Computed values

ωB97M-V/SMD//B3LYP-D4 run on TS2 for the aqueous HCl cleavage of the Hf-N bond in the HfF3-NH2 cluster modelling an oxidized Hf nitride surface, 3 further explicit waters, etchant at 1 mol/L, its parts already together, a path on which the metal first binds the new group; at this point: Hf-N breaks and H transfer finished: Hf(central)–N(leaving) Wiberg index = 0.12, IAO charge on the central Hf atom = 1.76 e, intrinsic atomic orbital (IAO) charge of the departing nitrogen = -0.85 e